Calculated properties

## tetragonal CuHg$_2$GaSe$_4$ (space group #121)
r2SCAN+rVV10 results
calculated density: 7.05 g/cc
energy relative to competing phases: 24 meV per atom
cohesion energy: 2.81 eV atom⁻¹

## FeB-type thorium monosilicide
r2SCAN+rVV10 results
calculated density: 8.94 g/cc
energy relative to competing phases: -27 meV per atom
cohesion energy: 6.31 eV atom⁻¹
density of states at the Fermi energy: 0.55 per eV per atom
lab value: density 9.08 g/cm³ (FeB type, x-ray)

## monoclinic La$_{15}$Ni$_8$O$_{32}$ (space group #8)
r2SCAN meta-GGA results
calculated density: 6.89 g/cc
energy relative to competing phases: 20 meV per atom
cohesion energy: 6.29 eV atom⁻¹
density of states at the Fermi energy: 0.05 per eV per atom

## orthorhombic CsSrBr$_3$ (cesium strontium bromide) (space group #62)
r2SCAN+rVV10 results
calculated density: 3.84 g/cc
energy relative to competing phases: 19 meV per atom
cohesion energy: 3.72 eV atom⁻¹

## tetragonal Nb$_5$Te$_4$ (space group #87)
DFT (PBEsol) results
calculated density: 8.45 g/cc
energy relative to competing phases: -6 meV per atom
density of states at the Fermi energy: 0.59 per eV per atom

## tetragonal MgTa$_3$Os$_4$ (space group #139)
r2SCAN meta-GGA results
calculated density: 17.71 g/cc
energy relative to competing phases: -14 meV per atom
cohesion energy: 7.66 eV atom⁻¹
density of states at the Fermi energy: 0.35 per eV per atom

## K3InAs2 (space group Ibam)
r2SCAN+rVV10 results
calculated density: 3.21 g/cc
energy relative to competing phases: -21 meV per atom
cohesion energy: 2.53 eV atom⁻¹

## kappa-aluminum oxide
r2SCAN meta-GGA results
calculated density: 3.77 g/cc
energy relative to competing phases: 25 meV per atom
cohesion energy: 6.42 eV atom⁻¹
lab value: density 3.72 g/cm³ (κ); Al2O3 (phase not stated): cohesive energy 6.39 eV per atom

## Ta3GaN (space group Cmcm)
r2SCAN meta-GGA results
calculated density: 14.59 g/cc
energy relative to competing phases: 48 meV per atom
cohesion energy: 7.02 eV atom⁻¹
density of states at the Fermi energy: 0.38 per eV per atom

## rhombohedral Hf$_3$Al$_4$C$_6$ (space group #166)
DFT (PBEsol) results
calculated density: 7.76 g/cc
energy relative to competing phases: 30 meV per atom
density of states at the Fermi energy: 0.15 per eV per atom

## orthorhombic Ti$_2$TaSn (space group #63)
r2SCAN meta-GGA results
calculated density: 9.17 g/cc
energy relative to competing phases: -9 meV per atom
cohesion energy: 5.45 eV atom⁻¹
density of states at the Fermi energy: 0.86 per eV per atom

## hexagonal HfIr$_3$B$_4$ (space group #176)
r2SCAN meta-GGA results
calculated density: 15.20 g/cc
energy relative to competing phases: 20 meV per atom
cohesion energy: 7.12 eV atom⁻¹
density of states at the Fermi energy: 0.29 per eV per atom

## monoclinic CoHF$_3$ (space group #14)
r2SCAN+rVV10 results
calculated density: 3.79 g/cc
energy relative to competing phases: 37 meV per atom
cohesion energy: 3.99 eV atom⁻¹

## triclinic In$_7$SbSe$_{20}$ (space group #1)
r2SCAN+rVV10 results
calculated density: 5.15 g/cc
cohesion energy: 3.08 eV atom⁻¹

## monoclinic MgCoAs$_2$O$_7$ (space group #14)
r2SCAN+U results
calculated density: 4.29 g/cc
energy relative to competing phases: 4 meV per atom

## cubic CoAl$_2$O$_4$ (cobalt aluminum oxide) (space group #227)
r2SCAN+rVV10 results
calculated density: 4.47 g/cc
energy relative to competing phases: -8 meV per atom
cohesion energy: 6.17 eV atom⁻¹
lab value: density 4.37 g/cm³ (cubic)

## hexagonal Pt$_2$Si$_3$ (space group #194)
r2SCAN meta-GGA results
calculated density: 9.91 g/cc
energy relative to competing phases: 17 meV per atom
cohesion energy: 5.61 eV atom⁻¹
density of states at the Fermi energy: 0.24 per eV per atom

## triclinic RhCd$_{12}$As$_{23}$ (space group #1)
r2SCAN+rVV10 results
calculated density: 5.98 g/cc
energy relative to competing phases: 87 meV per atom
cohesion energy: 2.65 eV atom⁻¹

## tetragonal InO (indium monoxide) (space group #139)
r2SCAN meta-GGA results
calculated density: 5.97 g/cc
energy relative to competing phases: -5 meV per atom
cohesion energy: 4.17 eV atom⁻¹

## orthorhombic Sr$_2$LaPt (space group #62)
r2SCAN meta-GGA results
calculated density: 5.74 g/cc
energy relative to competing phases: 87 meV per atom
cohesion energy: 3.86 eV atom⁻¹
density of states at the Fermi energy: 0.82 per eV per atom

## Ca4MgAl2Si3O14 (space group P1)
r2SCAN+rVV10 results
calculated density: 3.03 g/cc
energy relative to competing phases: 46 meV per atom
cohesion energy: 6.32 eV atom⁻¹
lab value: Ca4MgAl2Si3O14 (melilite, P-421m): density 2.95 g/cm³

## YOsB2 (space group Pnma)
r2SCAN meta-GGA results
calculated density: 10.03 g/cc
energy relative to competing phases: -5 meV per atom
cohesion energy: 6.78 eV atom⁻¹
density of states at the Fermi energy: 0.36 per eV per atom

## tetragonal Rb$_2$AgIn$_7$ (space group #115)
r2SCAN meta-GGA results
calculated density: 5.94 g/cc
energy relative to competing phases: 37 meV per atom
cohesion energy: 2.30 eV atom⁻¹
density of states at the Fermi energy: 0.48 per eV per atom

## monoclinic Sc$_2$Ti$_2$N$_3$ (space group #12)
r2SCAN meta-GGA results
calculated density: 4.50 g/cc
energy relative to competing phases: 41 meV per atom
cohesion energy: 6.37 eV atom⁻¹
density of states at the Fermi energy: 0.38 per eV per atom

## rhombohedral VMo$_{31}$O$_{48}$ (space group #146)
r2SCAN+U results
calculated density: 6.57 g/cc
energy relative to competing phases: 2 meV per atom

## LiCaBi (space group Pnma)
r2SCAN+rVV10 results
calculated density: 5.53 g/cc
energy relative to competing phases: -85 meV per atom
cohesion energy: 3.10 eV atom⁻¹

## scheelite-type AgTcO4 (space group I41/a)
r2SCAN+rVV10 results
calculated density: 5.69 g/cc
energy relative to competing phases: -166 meV per atom
cohesion energy: 4.78 eV atom⁻¹

## hexagonal Ni$_2$HfSb (space group #194)
r2SCAN meta-GGA results
calculated density: 11.11 g/cc
energy relative to competing phases: 327 meV per atom
cohesion energy: 4.82 eV atom⁻¹
density of states at the Fermi energy: 0.44 per eV per atom

## Y7Al24NbO48 (space group P1)
r2SCAN meta-GGA results
calculated density: 4.17 g/cc
energy relative to competing phases: 63 meV per atom
cohesion energy: 6.60 eV atom⁻¹

## orthorhombic AgMnVO$_4$ (space group #62)
r2SCAN+U results
calculated density: 5.26 g/cc
energy relative to competing phases: 11 meV per atom

## double perovskite LiLa$_2$SbO$_6$
r2SCAN meta-GGA results
calculated density: 6.48 g/cc
energy relative to competing phases: -11 meV per atom
cohesion energy: 5.77 eV atom⁻¹

## Sr2ScRuO6 (space group C2/m)
r2SCAN+rVV10 results
calculated density: 5.52 g/cc
energy relative to competing phases: -77 meV per atom
cohesion energy: 6.01 eV atom⁻¹